According to DFT-r2SCAN, a (110)-oriented surface of TiNbRu2 (Fm-3m) (4.4 Å thick layer) has a mean distance to the nearest neighbour of 2.550 Å, a distance between the film's outermost nuclei of 2.189 Å and a shortest distance between two atoms of 2.546 Å.
At the r2SCAN+rVV10 level, a two-dimensional structure of 3R-molybdenum(IV) telluride (2-layer) shows a cleavage energy of 0.36 J/m².
According to WC, neutral Mg on the Zn site in MgZnO2 (R-3m) (32-site supercell, all Δμ = 0 relative to the elemental phases) (remark: doubtful: it includes the strain energy of another functional's geometry) has a formation energy of -2.75 eV.
According to revPBE, the (100) surface of NbTiO4 (I-4m2) (3.9 Å film) has a density of states within about 0.2 eV of the Fermi level of 0.445 states/eV per atom.
According to HSE06@PBE, the (001) surface of Ge4Si (C2/m) (16.5 Å film, hydrogen-capped) has a theoretical band gap of 1.41 eV. In experiments on bulk Ge0.8Si0.2 (alloy, Fd-3m), the band gap is 0.86 eV (single crystal).
At the MACE-MPA-0 (machine-learned potential) level, Sb replacing Pb in massicot (lead monoxide) (1 of 16 replaced) (remark: doubtful: it includes the strain energy of another functional's geometry) shows a substitution energy of -0.17 eV.
According to DFT (LDA), a two-dimensional structure of epsilon-gallium(II) telluride (3-layer) has an ionization energy of 4.81 eV. As measured, GaTe (C2/m) has an ionisation energy of 4.95 eV.
At the DFT-r2SCAN level, Br substituting for O (next to 2 Ta and 1 W) in TaWO4 (Cmmm) (6.25% Br) shows a lattice constant a of 7.256 Å, a lattice constant b of 6.898 Å, a lattice constant c of 2.898 Å, a mean distance from the doped site to its 3 nearest neighbours of 2.491 Å and a change in volume per atom of 5.604 %.
At the DFT-r2SCAN level, a neutral O vacancy (site 3 of 3) in Cd5ZnO6 (P-3m1) (36-site supercell, all Δμ = 0 relative to the elemental phases) shows a formation energy of 3.58 eV.
According to DFT-PBEsol, FeNi2Ge (P4/mmm) (remark: not the ground state) has a density of states within about 0.4 eV of the Fermi level of 0.848 states/eV per atom, a spin polarisation near the Fermi level of -51.86 % and a largest spin moment on one atom of 2.052 μB.
At the DFT-r2SCAN level, a (110)-oriented surface of TiCoBi (F-43m) (4.2 Å thick layer) shows a mean distance to the nearest neighbour of 2.292 Å, a distance between the film's outermost nuclei of 2.981 Å and a shortest distance between two atoms of 2.102 Å.
According to DFT-PBEsol, HfMoCN (P3m1) has a lattice constant a of 2.970 Å, a lattice constant c of 5.731 Å, a density of 11.40 g/cm³, a mean distance to the nearest neighbour of 2.197 Å and a shortest distance between two atoms of 2.157 Å.